Simulation summary

| crystal | symmetry | case | theory | M_tot per cell [Bohr magnetons] | maximum spin magnetic moment on a single atom [Bohr magnetons] |
|---|---|---|---|---|---|
| CaGeP2O8 | C2/c | neutral P interstitial, 48-atom cell | SOGGA11 | 1 | 0.384 |
| antifluorite dilithium oxide | - | mercury incorporated on the lithium sublattice, 1 in 32 | vdW-DF2 | 0.998 | 0.213 |